Relaxed structures from a DFT study of amorphous Ru72Al18N10; melt-quenched

They can include metastable forms, forms that only their symmetry keeps from distorting, and reference structures, such as a clean host or a free molecule. Many lattices were held, and may come from another functional. Learned potentials proposed many of the starting structures, and made any amorphous part.

A cell of the glass (25 Al, 14 N and 101 Ru atoms), relaxed in PBEsol with its volume free:
140
Lattice="12.2703 0 0 0 12.2703 0 0 0 12.2703" pbc="T T T"
Ru 5.767 2.475 0.045
N 9.846 3.692 0.057
N 7.253 5.523 0.245
Ru 3.343 10.533 0.169
Al 5.69 8.44 0.267
Ru 3.018 5.886 0.365
Al 9.059 5.299 0.547
Ru 12.068 8.672 0.467
Ru 5.802 11.118 0.595
N 0.632 0.32 0.74
N 7.558 2.588 0.783
Al 3.598 3.246 0.854
Al 9.193 8.601 0.905
Ru 5.525 5.055 1.02
Al 8.747 11.311 1.005
Ru 0.247 6.227 1.073
Al 9.448 2.246 1.242
Al 11.39 4.015 1.254
Ru 2.223 8.168 1.291
Ru 4.184 0.648 1.432
Al 1.092 10.778 1.385
Ru 11.113 0.362 1.526
Ru 7.096 0.84 1.663
Ru 1.513 4.051 1.813
Al 1.268 1.689 1.864
Ru 7.42 6.884 1.94
Ru 7.123 9.593 2.115
Ru 10.204 6.655 2.341
Ru 4.508 6.912 2.34
Ru 4.538 9.393 2.252
Ru 11.005 10.082 2.383
Ru 7.037 3.272 2.555
N 2.636 0.718 2.704
Ru 2.189 6.268 2.945
Ru 0.154 7.882 2.914
Ru 9.496 4.333 3.042
Ru 5.607 11.535 3.124
Ru 11.485 2.495 3.19
Ru 3.024 11.19 3.333
Ru 3.796 4.262 3.363
Ru 8.955 8.542 3.528
Ru 9.041 1.757 3.619
N 5.339 2.916 3.601
Ru 12.117 5.311 3.599
Ru 6.127 5.421 3.617
Ru 8.175 11.64 3.573
N 9.611 10.387 3.746
Ru 3.786 1.662 3.941
Ru 2.646 8.634 3.86
Ru 6.38 7.943 4.008
Ru 10.804 12.193 3.985
Ru 1.513 3.156 4.204
Al 0.651 10.158 4.172
Ru 1.162 0.59 4.253
Ru 6.544 1.396 4.34
Al 8.544 6.226 4.46
Ru 4.066 6.588 4.853
Ru 10.876 7.249 4.924
Ru 4.662 9.78 4.888
Ru 8.062 3.676 5.089
Ru 1.201 7.012 5.231
N 6.606 9.399 5.304
Ru 10.508 4.57 5.405
Ru 10.524 9.842 5.364
Ru 5.525 3.517 5.488
Al 11.342 1.968 5.595
Ru 6.743 11.383 5.61
Al 4.547 0.416 5.941
Ru 8.964 0.496 5.908
Al 3.173 3.69 5.944
Ru 0.751 4.449 6.024
Ru 2.416 11.002 6.017
Ru 6.567 5.813 6.061
Ru 12.174 11.748 6.097
Ru 7.987 8.262 6.185
Ru 2.998 8.441 6.52
Ru 1.892 1.435 6.613
Al 5.526 8.001 6.68
Ru 0.55 9.218 6.72
Ru 6.988 1.735 6.826
Ru 9.286 2.859 7.087
Ru 8.902 5.731 7.104
Al 11.846 6.525 7.112
Ru 2.334 6.006 7.178
Ru 8.81 10.642 7.175
Ru 4.584 5.272 7.396
Ru 10.199 8.249 7.416
Ru 4.716 10.419 7.404
N 6.716 10.893 7.514
Ru 12.049 2.906 7.732
Ru 4.63 2.384 7.785
Ru 10.623 0.515 7.851
Ru 6.963 4.029 7.92
N 8.453 7.514 8.062
Al 11.108 10.373 8.213
Ru 2.287 3.533 8.283
Ru 0.955 11.695 8.329
Al 3.459 0.21 8.378
Ru 2.585 9.976 8.595
Ru 1.587 7.71 8.789
Ru 4.324 7.729 8.791
Ru 6.983 9.469 8.764
Ru 6.096 12.194 8.806
Ru 0.507 5.209 8.917
Al 6.827 6.563 8.901
Ru 8.404 1.258 8.967
N 11.134 4.059 9.103
Ru 9.124 4.144 9.287
Ru 10.405 6.237 9.299
Ru 1.086 1.629 9.403
Al 4.901 4.341 9.64
Ru 8.918 11.156 9.665
Ru 10.685 2.177 9.825
Ru 2.872 5.715 9.802
Ru 9.088 8.439 9.819
Ru 6.164 2.206 9.863
Al 11.629 8.427 9.862
N 2.986 0.816 10.1
Al 5.091 10.286 10.31
Al 11.717 11.969 10.307
Ru 3.357 2.67 10.59
N 4.835 8.368 10.585
N 2.908 10.047 10.562
Ru 7.037 4.718 10.71
Ru 0.979 10.01 10.882
Ru 0.754 6.642 11.015
Ru 7.28 0.261 11.144
Ru 8.442 2.572 11.148
Ru 11.196 4.558 11.062
Ru 5.057 6.514 11.118
Ru 2.918 8.108 11.08
Ru 4.658 0.47 11.159
Al 1.428 4.118 11.403
Ru 7.629 7.216 11.467
Ru 7.65 9.844 11.475
Ru 10.383 10.147 11.534
Al 1.943 0.151 11.576
Ru 9.893 0.503 11.612
Ru 10.445 7.028 11.733
Ru 0.074 1.932 11.81

A cell of the glass (25 Al, 14 N and 101 Ru atoms), relaxed in PBEsol with its volume free:
140
Lattice="12.2811 0 0 0 12.2811 0 0 0 12.2811" pbc="T T T"
N 8.874 7.646 0.161
Al 6.153 5.983 0.377
Ru 2.852 1.585 0.588
Ru 3.539 4.936 0.626
Al 11.334 4.106 0.751
N 12.205 0.666 0.884
Ru 10.359 1.581 0.909
Ru 7.188 8.455 0.872
Ru 9.839 9.121 1.042
Ru 1.441 11.521 0.982
Ru 6.522 12.197 1.137
Ru 7.236 2.547 1.17
N 9.594 4.816 1.347
Al 11.688 6.829 1.434
Al 2.105 7.39 1.394
Ru 4.654 7.992 1.383
Ru 3.968 11.559 1.377
Ru 0.688 2.366 1.821
Ru 8.915 6.603 1.838
Ru 1.254 5.024 1.883
Ru 4.97 1.652 1.978
N 9.035 2.479 2.053
Ru 8.337 10.766 2.131
Ru 5.461 4.201 2.184
Al 0.121 9.391 2.273
Ru 5.825 10.117 2.417
Ru 2.601 9.67 2.51
Al 11.342 12.251 2.547
Ru 2.952 3.388 2.875
Ru 8.45 4.286 2.91
Ru 6.33 6.731 2.855
Al 2.384 0.8 2.996
Ru 8.533 0.863 2.988
Ru 3.775 5.998 2.979
Ru 10.575 2.559 3.411
Ru 10.442 7.872 3.462
Al 7.857 8.782 3.542
Ru 6.204 0.001 3.804
Ru 6.591 2.522 3.807
N 5.534 5.26 3.847
Ru 0.025 6.333 3.801
Ru 10.537 10.261 3.794
Ru 0.998 11.145 3.837
Ru 4.446 8.388 3.947
Ru 0.45 3.719 3.968
Ru 3.932 11.164 4.003
Ru 1.989 7.583 4.084
Ru 0.271 1.223 4.529
Ru 4.32 1.54 4.465
Ru 10.441 4.873 4.518
Ru 8.548 6.557 4.527
Ru 8.323 11.077 4.747
Ru 4.419 4.051 4.955
Ru 2.227 5.226 4.973
Ru 8.66 2.977 5.139
Ru 6.014 10.033 5.138
Al 10.113 0.796 5.153
Al 12.228 8.875 5.227
Ru 6.835 4.729 5.308
Ru 2.381 9.63 5.345
Ru 2.265 2.658 5.406
Al 6.254 7.368 5.434
N 10.163 11.209 5.534
Al 2.441 0.013 5.792
Ru 7.434 0.974 5.919
Ru 10.597 7.049 6.007
Ru 11.03 3.01 6.138
Ru 12.093 11.297 6.139
Al 3.631 7.101 6.176
Ru 8.23 8.599 6.315
Ru 0.791 6.704 6.428
Ru 5.087 12.269 6.383
Al 5.394 2.519 6.636
Ru 9.207 5.054 6.676
Al 0.811 4.132 6.826
Ru 0.68 1.412 7.117
Ru 4.049 10.169 7.059
Ru 7.272 10.953 7.117
N 7.343 5.232 7.158
Ru 3.196 4.331 7.381
Ru 9.825 10.561 7.377
Al 5.421 5.137 7.54
Al 9.155 1.442 7.648
Ru 5.847 8.751 7.585
Ru 3.142 1.698 7.703
Ru 2.034 8.332 7.656
Ru 7.463 3.324 7.777
Ru 1.627 10.879 7.871
Ru 11.32 5.305 8.003
Ru 9.619 7.197 8.305
Al 12.003 9.257 8.252
Ru 6.544 0.833 8.437
Ru 7.143 6.805 8.4
Ru 11.287 2.741 8.648
Ru 11.364 12.202 8.605
N 10.061 9.089 8.664
Ru 4.027 6.873 8.801
Ru 3.991 12.08 8.839
Ru 1.566 5.914 8.87
Ru 8.053 9.217 8.898
Ru 5.138 3.03 9.184
Ru 1.464 3.169 9.152
N 10.082 1.285 9.309
Ru 1.471 0.593 9.484
N 7.421 4.266 9.537
Al 3.691 9.577 9.524
Al 6.132 10.777 9.494
Ru 8.83 11.688 9.563
Ru 9.25 4.925 9.678
Ru 11.785 7.059 9.741
Ru 3.386 4.668 10.118
Ru 5.94 5.394 10.217
Ru 1.778 8.131 10.16
Ru 5.873 8.24 10.238
N 7.449 0.705 10.26
Al 3.294 2.023 10.48
Ru 11.821 4.484 10.457
N 12.158 12.187 10.467
Ru 7.342 2.683 10.622
Ru 10.208 9.067 10.609
Al 1.026 10.605 10.647
Ru 8.077 7 10.761
Al 9.961 2.574 10.875
Ru 5.567 0.741 11.01
Ru 3.243 11.801 11.223
Ru 0.179 1.73 11.534
Ru 3.678 6.872 11.463
Al 7.964 10.273 11.544
Al 10.583 11.82 11.463
Ru 1.043 6.181 11.619
Ru 10.412 6.409 11.641
Ru 1.669 3.712 11.789
N 4.596 8.591 11.752
Ru 8.349 0.552 11.994
Ru 5.102 3.174 11.988
Ru 5.441 10.378 11.977
N 11 10.107 12.084
Ru 8.31 4.713 12.159
Ru 0.148 8.75 12.155
Ru 2.833 9.445 12.207

A cell of the glass (25 Al, 14 N and 101 Ru atoms), relaxed in PBEsol with its volume free:
140
Lattice="12.2818 0 0 0 12.2818 0 0 0 12.2818" pbc="T T T"
Ru 0.267 6.132 0.044
Ru 5.127 8.722 0.091
Ru 4.183 0.773 0.203
Ru 6.619 2.161 0.219
Al 2.275 4.694 0.184
Ru 4.611 6.064 0.195
Ru 4.483 3.487 0.376
Ru 3.034 10.631 0.447
Ru 0.061 2.34 0.515
Ru 8.333 4.301 0.465
Al 2.257 7.915 0.546
Ru 6.375 11.294 0.538
Ru 8.967 11.592 0.972
Ru 11.769 8.314 1.107
N 7.376 0.573 1.204
Ru 2.401 2.263 1.276
N 4.03 7.612 1.328
Al 6.183 4.708 1.74
Ru 9.411 8.958 1.669
Ru 0.962 12.244 1.658
Ru 8.263 6.689 1.945
Ru 10.809 0.964 1.985
Ru 8.5 2.082 1.987
Ru 11.248 10.665 2.039
Ru 11.017 5.99 2.117
Ru 10.676 3.497 2.15
Ru 0.911 4.455 2.201
Ru 5.72 7.265 2.327
N 2.564 11.236 2.329
Ru 4.579 11.529 2.319
Ru 1.352 9.618 2.396
Ru 4.981 1.898 2.469
Ru 3.53 5.515 2.459
Al 6.855 9.649 2.459
Ru 1.068 6.946 2.622
Ru 8.368 4.378 3.068
Al 3.521 8.34 3.131
Ru 6.991 12.257 3.079
Al 2.851 0.748 3.317
Ru 0.579 2.085 3.289
Ru 2.981 3.369 3.436
Ru 11.241 8.303 3.593
Ru 9.413 10.837 3.698
Ru 8.616 8.489 3.996
Al 7.083 2.282 4.141
Ru 5.391 4.115 4.073
Ru 11.581 12.274 4.138
Ru 7.002 6.244 4.177
Ru 9.735 2.417 4.335
Al 9.722 6.176 4.292
Ru 2.795 10.525 4.315
Ru 11.809 4.21 4.511
Ru 1.843 5.443 4.456
Ru 5.267 10.716 4.502
Ru 4.434 6.593 4.705
Ru 6.083 8.514 4.711
N 7.938 11.872 4.791
Al 0.126 10.025 4.854
Ru 1.716 7.948 4.962
Ru 4.121 2.012 5.169
Ru 1.565 0.457 5.432
Al 8.032 4.512 5.628
Ru 9.604 0.176 5.714
Ru 1.752 3.08 5.745
Ru 6.4 0.407 5.811
Ru 11.726 1.928 5.808
Ru 7.615 10.223 5.773
Al 11.804 7.074 5.868
Ru 3.871 8.789 6.011
Al 3.762 4.569 6.105
Ru 10.075 9.46 6.053
Ru 8.216 7.361 6.246
N 11.885 5.067 6.301
Al 3.943 11.906 6.326
Ru 6.01 3.082 6.387
Ru 8.312 2.136 6.571
Ru 6.094 5.841 6.56
Ru 1.93 10.358 6.636
Ru 10.166 3.922 6.663
Ru 11.832 11.619 6.729
N 10.222 7.597 6.832
Ru 1.494 5.824 6.939
Ru 5.975 8.352 7.332
N 1.333 12.07 7.4
Ru 3.919 1.916 7.742
Ru 1.789 8.192 7.849
Ru 10.439 1.516 7.876
Al 1.164 1.619 7.874
Ru 0.039 3.816 7.893
Ru 3.986 6.584 7.914
Ru 8.123 12.164 7.907
Al 9.467 6.075 8.029
Ru 5.758 11.129 7.99
Ru 8.172 9.49 8.084
Al 6.404 1.64 8.313
Ru 7.812 4.156 8.29
N 4.074 12.255 8.285
Al 2.551 3.922 8.4
Ru 5.191 4.333 8.424
Ru 3.965 9.269 8.463
N 0.118 8.464 8.585
Ru 10.482 8.511 8.632
Al 10.299 11.054 8.554
N 0.49 5.557 8.836
Ru 6.748 6.54 8.932
Al 2.273 11.677 9.035
Ru 0.251 10.193 9.423
Ru 10.163 3.529 9.485
N 1.526 1.165 9.707
Ru 6.228 9.223 9.776
Ru 11.17 6.013 9.921
Al 1.978 6.551 9.892
Ru 9.543 0.759 10.068
Ru 8.526 7.977 10.145
Ru 8.265 10.761 10.219
Ru 4.369 11.17 10.175
Al 12.016 1.859 10.258
Ru 4.954 2.54 10.258
Al 4.614 7.317 10.262
Ru 6.779 0.414 10.387
Al 7.914 2.733 10.384
Ru 0.768 4.298 10.415
Ru 3.698 4.82 10.399
Ru 8.674 5.448 10.463
Ru 2.525 9.054 10.583
N 4.911 0.682 10.72
Al 12.254 8.1 10.737
Ru 6.26 4.635 10.803
Ru 2.497 2.491 10.884
Ru 10.4 9.592 11.443
N 9.651 11.449 11.413
Ru 1.68 0.219 11.467
Ru 10.745 4.481 11.853
N 4.839 10.52 11.883
Ru 11.344 12.243 11.993
Ru 9.789 2.197 12.097
Ru 7.09 6.767 12.058
Al 0.606 10.232 12.057
Ru 9.891 6.961 12.169
Ru 7.744 9.214 12.219
